Crystal, Symmetry, Functional, Elastic constant C44 [GPa], Poisson's ratio (Hill), Isotropic aggregate VP [km/s], Transverse sound velocity vt of the polycrystalline aggregate [km/s], θD from the mean sound velocity [K]
HfZrRuN3, P3m1, PET-OMat-S (machine-learned potential), 162.9, 0.278, 6.479, 3.595, 534.8
Pt2FeV, P4/mmm, PET-OMat-S (machine-learned potential), 120.8, 0.182, 4.294, 2.677, 364.8